Task: estimate the rev-vdW-DF2 result for a sheet of BN (Fmm2) (4 layers).
Answer: ionization energy 5.86 eV

Q: What does LDA give for B3 AlSb?
A: The calculated widest gap in the density of states around EF is 1.239 eV and the calculated highest occupied to lowest unoccupied eigenvalue gap is 1.239 eV.
As measured, it has a band gap of 1.62 eV (cubic, 298 K).